Calculated properties

Formula  Space group  Case  Method  Result
AlZnNiZr  P-6m2  -  SevenNet-0 (machine-learned potential)  lowest optical phonon at the zone centre (negative if imaginary) 90.05 cm⁻¹
SiAs  I4mm  fixed GeAs cell  DFT (r2SCAN)  lowest optical phonon at the zone centre (negative if imaginary) 170.0 cm⁻¹; resistivity from phonons at 300 K (in the basal plane) 8.571 μΩ cm; resistivity from phonons at 300 K (along c) 69.04 μΩ cm; electron-phonon coupling constant λ 0.536; electrons' mean free path at 300 K 10.49 nm
alpha-Mg₂C₃  -  biaxial ε∥ = -1.2%, (001) plane  DFT (LDA)  lowest optical phonon at the zone centre (negative if imaginary) 100.2 cm⁻¹; mean electronic relative permittivity 5.619; long-wavelength refractive index (mean over directions) 2.370
In2AlN3  P3m1  -2% biaxial strain in the (0001) plane  DFT-PBEsol  lowest optical phonon at the zone centre (negative if imaginary) 66.05 cm⁻¹; mean lattice thermal conductivity at 300 K 63.96 W/(m K); lattice thermal conductivity across the c axis at 300 K 73.60 W/(m K); lattice thermal conductivity along the c axis at 300 K 44.70 W/(m K); mean lattice thermal conductivity at 300 K with a single isotope of each element 64.41 W/(m K)
GaIn₃P₃Sb  Cm  -  DFT (r2SCAN)  lowest optical phonon at the zone centre (negative if imaginary) 39.88 cm⁻¹
Sr2PtH4  I4/mmm  -1% biaxial strain in the (001) plane  DFT-PBEsol  lowest optical phonon at the zone centre (negative if imaginary) 88.66 cm⁻¹
ZnN₆  P2₁/c  biaxial ε∥ = +2%, (001) plane  rVV10  lowest optical phonon at the zone centre (negative if imaginary) 27.65 cm⁻¹
HfWO4  I41md  -  DFT-PBEsol  lowest optical phonon at the zone centre (negative if imaginary) 70.07 cm⁻¹
PdLa₂Mg₂  I4/mmm  -  DFT (r2SCAN)  lowest optical phonon at the zone centre (negative if imaginary) 50.34 cm⁻¹
AuAg2  C2/m  -2.25% biaxial strain in the (001) plane, other dimensions held  DFT-PBEsol  lowest optical phonon at the zone centre (negative if imaginary) 56.24 cm⁻¹
HgLi₂SiS₂Se₂  C2  -  DFT-PBEsol  lowest optical phonon at the zone centre (negative if imaginary) 46.80 cm⁻¹; mean electronic relative permittivity 6.346; long-wavelength refractive index (mean over directions) 2.519
InCu₃Au₂  P-6m2  -  SevenNet-l3i5 (machine-learned potential)  lowest optical phonon at the zone centre (negative if imaginary) 28.76 cm⁻¹
LiLu2RuO6  P21/c  -  hybrid DFT (HSE06)  lowest optical phonon at the zone centre (negative if imaginary) 59.11 cm⁻¹
B₄P₃Sb  Amm2  +0.75% [001] uniaxial strain  DFT-PBEsol  lowest optical phonon at the zone centre (negative if imaginary) 126.5 cm⁻¹; mean lattice thermal conductivity at 300 K 159.0 W/(m K); mean lattice thermal conductivity at 300 K with a single isotope of each element 180.9 W/(m K)
CsBrCl₂  R-3m  -  vdW-DF-cx  lowest optical phonon at the zone centre (negative if imaginary) 61.02 cm⁻¹
YbNi4Cd  F-43m  -  DFT-PBEsol  lowest optical phonon at the zone centre (negative if imaginary) 127.9 cm⁻¹